Simulation summary

[PET-OMAD-S (machine-learned potential)] KSnH (Ama2), -1% biaxial strain in the (001) plane: wavenumber of the lowest-lying optical phonon at the Brillouin zone centre (negative if imaginary) = 51.38 cm^-1